First-principles data

According to r2SCAN, a substitutional rhenium impurity (Re_Ge) in diamond-cubic Ge has a distance from the Re atom to its nearest neighbour, Ge (charge -1) of 2.39 Å and a displacement of the Re atom from the lattice site (charge -1) of 0.02 Å.
At the DD-RSH-CAM level, rhenium replacing silicon (Re_Si) in zinc-blende Ge0.5Si0.5 shows a distance from the Re atom to its nearest neighbour, Ge (charge +1) of 2.46 Å, a displacement of the Re atom from the lattice site (charge +1) of 0.15 Å, a distance from the Re atom to its nearest neighbour, Ge (charge 0) of 2.41 Å, a displacement of the Re atom from the lattice site (charge 0) of 0.11 Å, a distance from the Re atom to its nearest neighbour, Ge (charge -1) of 2.38 Å and a displacement of the Re atom from the lattice site (charge -1) of 0.02 Å.